Computed values

Formula	Space group	Theory	Calculated electronic band gap [eV]
SiP2N4S	P3	r2SCAN+rVV10	3.0
MgFeGa	P4122	DFT-r2SCAN	0.0